Computed values

1. Hf4CN2 in I4/mmm: DFT-PBEsol E_form -1.39 eV per atom
2. ZnAlAsS in R3m: PET-OMat-S (machine-learned potential) atomic volume 22.0 Å³ per atom